Computed values

Calculations on the unimolecular gas-phase decomposition of Ru(CO)₂(N₂) to Ru(CO)₂ + N₂ with r2SCAN-D4//ωB97X-D3(BJ) (remark: not checked against measurements) yield a D_0 of 1.00 eV.
Calculations on the gas-phase dissociation iPrNH2 → iPr + NH2 (parent molecule: isopropylamine) with r2SCAN-D4//ωB97X-D3(BJ) (remark: not checked against measurements) yield a D_0 of 3.22 eV.
Calculations on the gas-phase dissociation ScH(NHMe)2 → ScH(NHMe) + NHMe with PBE0-D3(BJ)//ωB97X-D3(BJ) (remark: not checked against measurements) yield a D_0 of 3.95 eV.
Calculations on the gas-phase dissociation Zr(NEt2)2 → Zr(NEt2) + NEt2 with PBE0-D3(BJ)//ωB97X-D3(BJ) (remark: not checked against measurements; a ground state's spin is unsure) yield a D_0 of 3.88 eV.
With PBE0-D3(BJ)//ωB97X-D3(BJ), we obtain for the gas-phase dissociation AlI2 → AlI + I (remark: not checked against measurements) a D_0 of 1.84 eV.
Calculations on the gas-phase dissociation AlCpH → AlCp + H with r2SCAN-D4//ωB97X-D3(BJ) (remark: not checked against measurements) yield a D_0 of 1.39 eV.
With CCSD(T)//ωB97X-D3(BJ), we obtain for the gas-phase dissociation SiHBrI → SiHI + Br (remark: not checked against measurements) a D_0 of 2.56 eV.
Calculations on the gas-phase dissociation SnMeBr3 → SnMeBr2 + Br with PBE0-D3(BJ)//ωB97X-D3(BJ) (remark: not checked against measurements) yield a D_0 of 3.17 eV.